Q: What does RPBE give for H at the symmetric [1-100] tilt grain boundary with (11-23) boundary plane in hcp Ru (solute coverage of one atom per 0.83 nm²) (remark: only its sign in r2SCAN was checked against measurements)?
A: The ΔW$_{sep}$ per solute atom (Rice-Wang), solute at the most stable site of either fracture surface, negative for embrittlement is -0.73 eV.

Q: What does GGA-PBEsol give for the fcc Cu Σ13 (510)[001] symmetric tilt grain boundary containing N (solute coverage of one atom per 0.98 nm²) (remark: only its sign in r2SCAN was checked against measurements)?
A: The ΔW$_{sep}$ per solute atom (Rice-Wang), solute at the most stable site of either fracture surface, negative for embrittlement is -0.61 eV.

Q: What does r2SCAN meta-GGA give for O solute at the Σ13 (510)/[001] symmetrical tilt grain boundary of bcc Mo (solute coverage of one atom per 0.76 nm²) (remark: only its sign was checked against measurements)?
A: The Rice-Wang embrittlement energy per solute atom, signed negative for embrittlers and positive for cohesion enhancers, solute not redistributed after cleavage is -1.11 eV and the change in work of separation per unit area (solute left in its as-cleaved position) is -0.23 J/m^2.